DFT results

La2RhIn4Pb2 (space group I4/mmm) was studied in PBEsol, where its elastic constant C33 equals 133.1 GPa, its elastic constant C44 equals 18.53 GPa, its Poisson's ratio (Hill average) equals 0.302, its longitudinal speed of sound in a polycrystal equals 3.491 km/s, its transverse speed of sound in a polycrystal equals 1.859 km/s and its elastic Debye temperature equals 208.3 K.
zircon-type YbAsO$_4$ was studied in MS0, where its mean electron mass equals 0.42 m_e.
TlNiF$_3$ (space group Pm-3m) (same cell size and shape as TlPdF$_3$) was studied in LDA, where its net moment equals 0.4 μB/atom. Experiment gives unstrained TlNiF3 (6H, P63/mmc) a saturation moment per atom of 0.084 μB (77 K).
KAgC$_2$ (space group P4$_2$/mmc) was studied in HSE06+BSE, where its binding energy of the lowest direct exciton equals 1.096 eV, its energy of the lowest bright exciton equals 2.987 eV, its reflectance at 589 nm equals 13.41 % and its refractive index at 589 nm equals 2.156.
Eu$_2$Pd$_2$Al (space group Fdd2) was studied in PBEsol, where its density of states within about 0.2 eV of the Fermi level equals 1.903 states/eV per atom, its spin polarisation near the Fermi level equals 72.33 % and its largest spin moment on one atom equals 6.535 μB.
Within PET-OMAD-S (machine-learned potential), In$_5$Te$_6$ (space group C2/m) ((010) plane strained biaxially by -4.5%) is found to have a volume of 28 Å³/atom.
Mg$_2$Hg$_6$S$_5$Se$_3$ (space group P3m1) ((11-20) plane strained biaxially by +2.4%) was studied in HSE06, where its computed smallest direct gap equals 0.242 eV.
CaNi$_2$AlSi (space group I-4m2) was studied in MACE-MPA-0 (machine-learned potential), where its energy of formation equals -0.5 eV/atom.
Within Stillinger-Weber (force field), Hg6Zn4Se2TeS7 (space group Pm) is found to have a shear modulus (Hill average) of 23.65 GPa, a Young's modulus (Hill average) of 63.93 GPa, a Poisson's ratio (Hill average) of 0.351, a longitudinal speed of sound in a polycrystal of 3.897 km/s, a transverse speed of sound in a polycrystal of 1.865 km/s and an elastic Debye temperature of 216.1 K.
BaNbSb$_2$O$_8$ (space group P-3m1) was studied in PBEsol, where its energy of formation equals -1.9 eV/atom.
NiAs-type NbS (space group P63/mmc) was studied in PBEsol, where its elastic constant C13 equals 147.1 GPa, its elastic constant C33 equals 382.1 GPa, its elastic constant C44 equals 189.9 GPa, its Poisson's ratio (Hill average) equals 0.266, its longitudinal speed of sound in a polycrystal equals 7.110 km/s and its transverse speed of sound in a polycrystal equals 4.012 km/s.
Within B3PW91, CaS$_2$ (space group C2/c) is found to have a computed band gap of 2.7 eV.
Within r²SCAN, ScRhSnAl$_4$ (space group P4/mmm) is found to have an elastic constant C33 of 197.6 GPa, an elastic constant C44 of 40.77 GPa, a Poisson's ratio (Hill average) of 0.283, a longitudinal speed of sound in a polycrystal of 5.940 km/s, a transverse speed of sound in a polycrystal of 3.269 km/s and an elastic Debye temperature of 415.1 K.
TaNb6WC4 (space group P3m1) (-1% biaxial strain in the (0001) plane) was studied in PBEsol, where its computed band gap equals 0.0 eV.
IrPd7 (space group Fm-3m) was studied in mBEEF, where its density of states within about 0.2 eV of the Fermi level equals 1.558 states/eV per atom.
CdSiBr6 (space group R-3) was studied in WC, where its elastic constant C33 equals 67.56 GPa, its elastic constant C44 equals 16.34 GPa, its Poisson's ratio (Hill average) equals 0.290, its longitudinal speed of sound in a polycrystal equals 3.269 km/s, its transverse speed of sound in a polycrystal equals 1.779 km/s and its elastic Debye temperature equals 199.0 K.